Simulation summary

Q: What does r2SCAN meta-GGA give for ordered Mg0.5Zn0.5KHF2 [I4/mmm] (remark: doubtful: the cell and its end members may not have kept one structure)?
A: The ΔH_mix relative to MgK2ZnF6 (Fm-3m) and MgK2ZnH6 (Fm-3m) is -33.91 meV/atom.

Task: estimate the HSE06 hybrid DFT result for MgK2ZnH4F2 [I4/mmm] (remark: doubtful: the cell and its end members may not have kept one structure).
Answer: ΔH_mix relative to MgK2ZnF6 (Fm-3m) and MgK2ZnH6 (Fm-3m) -4.739 meV/atom

Q: What does RPA@r2SCAN give for ZnK2MgH5F [I4mm] (remark: doubtful: the cell and its end members may not have kept one structure)?
A: The ΔH_mix relative to MgK2ZnF6 (Fm-3m) and MgK2ZnH6 (Fm-3m) is -1.971 meV/atom.